DFT results

Within HSE06 hybrid DFT, Ni3Zn2Al in Cmmm is found to have an electronic DOS in a window of about ±0.2 eV centered on the Fermi energy of 0.254 states/eV per atom.
Within SCAN, rammelsbergite (NiAs₂) is found to have an electronic DOS in a window of about ±0.2 eV centered on the Fermi energy of 0.352 states/eV per atom.
ScIrGa5 in P4/mmm was studied in BLYP, where its electronic DOS in a window of about ±0.2 eV centered on the Fermi energy equals 0.360 states/eV per atom.
Within HSE06 hybrid DFT, tetragonal Cu₃AsTe₄ in I-42m (+2% uniaxial strain along [100]) is found to have an electronic DOS in a window of about ±0.2 eV centered on the Fermi energy of 0.141 states/eV per atom.